1. wurtzite AlN (space group P63mc), Y on Al's site next to interstitial N, charge 0, spin 1/2, about Cs symmetry, nucleus: N with 4 Al at 1.88 to 1.91 Å, 2.79 Å from the atom with the most spin, mean of 2 alike: DD-PBE0 on HSE06 geometries ¹⁴N isotropic hyperfine coupling constant 5.57 MHz, ¹⁴N dipolar HFCC A_dip (A∥ = A_iso + 2A_dip) 1.54 MHz, ¹⁴N quadrupole coupling constant e²qQ/h 0.42 MHz, Voronoi spin population of the atom 0.027 electrons